compound & system & theory & remark & absolute IR intensity A per cell (E-field perpendicular to the surface) [km/mol] \\
\hline
α-cristobalite SiO$_{2}$(101) surface with 4.9 single silanol groups per nm² & band of the Si-O stretch of O bonded to Si and Zn (mixed with the Zn-O stretch of O bonded to Si and Zn; one mode per cell) at the reacting site before the step Zn-O-H* + Hf(NMe2)4 → Zn-O-Hf(NMe2)3* + HNMe2 (earlier: ZnMe2 binds at O-H and loses Me as CH4, then H2O replaces the grafted group's Me with OH, releasing CH4), simulation cell of 1.6 nm² & rev-vdW-DF2 & not checked against measurements & 160 \\